1. YPd$_2$Si$_2$ (I4/mmm): r2SCAN+rVV10 volume 17 Å^3/atom
2. Sr$_3$Si$_2$As$_4$ (C2/c): GGA-PBEsol lowest optical phonon frequency at Γ (imaginary shown as negative) 52.17 cm^-1